Simulation summary

## VSi2 in P6222, C on Si's site
r2SCAN results
remark: not checked against measurements
ΔEf relative to the most stable C site (Si-rich limit set by E_f = 0 for a native defect): 2.40 eV